Simulation summary

r2SCAN+rVV10 run on 2-atom Mg cluster on TiN(111) terminated by a complete NH layer at the positions of the next N layer, most stable 3D or vertical isomer (remark: an idealized termination) finished: shortest Mg-Mg distance within the cluster = 3.07 Å, shortest distance to a surface N atom = 2.08 Å, net Bader charge on the cluster = 1.11 e, net Hirshfeld spin moment on the cluster = 0.7 μB, adhesion energy against the free cluster frozen in this shape (positive if bound) = 2.25 eV